With r2SCAN0, of the electrons alone, at long wavelengths, we obtain for lanthanum(III) tungstate (La₂W₃O₁₂) [Ia-3d] a refractive index of 1.594 and a birefringence of 0.000. Calculations on SnCu₂SiSe₄ [P3₁21] with r2SCANh, of the electrons alone, at long wavelengths yield a refractive index of 2.891 and a birefringence of 0.159. Calculations on NaAlSi₆OC₄N₁₄ [P2₁] with PBE0, of the electrons alone, at long wavelengths yield a refractive index of 1.726 and a birefringence of 0.269. With HSE06, on the structure from r2SCAN+U, of the electrons alone, at long wavelengths, we obtain for NiSrBa₃O₅ [P4/nmm] a refractive index of 1.950 and a birefringence of 0.003. Calculations on Ta₂KRb₃Cs₂O₈ [R3] with PBE0, of the electrons alone, at long wavelengths yield a refractive index of 1.567 and a birefringence of 0.013. Calculations on MoWS₈ [P1] with r2SCAN, of the electrons alone, at long wavelengths yield a refractive index of 2.778 and a birefringence of 1.073. With HSE06, on the structure from r2SCAN+U, of the electrons alone, at long wavelengths, we obtain for Na₃CaFe₂P₃O₁₂ [R-3c] a refractive index of 1.646 and a birefringence of 0.002. Calculations on Cu₂SrO₃ [Cmmm] with HSE06, on the structure from r2SCAN+U+rVV10, of the electrons alone, at long wavelengths yield a refractive index of 2.151 and a birefringence of 0.588. Calculations on copper(II) tantalate (CuTa₂O₆) [P2₁/c] with HSE06, on the structure from r2SCAN+U, of the electrons alone, at long wavelengths yield a refractive index of 2.209 and a birefringence of 0.119. With HSEsol, of the electrons alone, at long wavelengths, we obtain for BaIn4Se7 [Pc] a refractive index of 2.451 and a birefringence of 0.052. Calculations on TiCuGd₂O₆ [P2₁/c] with HSE06, on the structure from r2SCAN+U, of the electrons alone, at long wavelengths yield a refractive index of 2.219 and a birefringence of 0.075. With PBEsol+U, of the electrons alone, at long wavelengths, we obtain for tapiolite-(Mn) (manganese(II) tantalate) a refractive index of 2.389 and a birefringence of 0.029. In the lab, MnTa2O6 (manganotantalite, Pbcn) shows a size of the birefringence of 0.15 (single crystal, at 589 nm). With r2SCANh, of the electrons alone, at long wavelengths, we obtain for Nb₅Ba₃O₁₄N [Pc] a refractive index of 2.209 and a birefringence of 0.042. Calculations on RbHf6(CN2)2F21 [C2/m] with r2SCANh, of the electrons alone, at long wavelengths yield a refractive index of 1.552 and a birefringence of 0.286. Calculations on MgPb₄S₅ [I4/m] with r2SCAN, of the electrons alone, at long wavelengths yield a refractive index of 3.296 and a birefringence of 0.177. Calculations on BIT (Bi₄Ti₃O₁₂) [Aea2] with r2SCANh, of the electrons alone, at long wavelengths yield a refractive index of 2.418 and a birefringence of 0.087. In experiments on Bi4Ti3O12 (phase not stated), the refractive index is 2.59 (single crystal).